Calculated properties

A Sc substitutional on Hf complexed with a F substitutional on O in polar orthorhombic hafnia (Pca21) (charge -1, spin 1/2, on the O site with 3 Hf at a mean 2.10 Å, about C1 symmetry, nucleus: F with 1 Sc at 2.14 Å and 2 Hf at 2.18 to 2.32 Å, part of the defect, 2.32 Å from the atom with the most spin) was studied in hybrid DFT (HSE06) (remark: this charge is never the stable one; the electron may be partly the host's own; in a test radical the isotropic part was over 25% off the all-electron value), where its principal ¹⁹F hyperfine value (smallest in size) equals 236 MHz, its principal ¹⁹F hyperfine value (middle in size) equals 236 MHz, its principal ¹⁹F hyperfine value (largest in size) equals 336 MHz and its core-polarization part of the isotropic ¹⁹F hyperfine coupling equals -16.9 MHz.